Calculated properties

## CoCr₃(PO₄)₄ [#6]
r2SCAN+U shifted to the HSE06 gap results
RI (long-wavelength limit): 1.91
ion-clamped dielectric constant: 3.66
refractive index n (λ = 589 nm): 2.04
Δn (long-wavelength limit): 0.151
optical anisotropy Δn (589 nm): 0.231
direct absorption onset at α = 1 μm⁻¹: 2.35 eV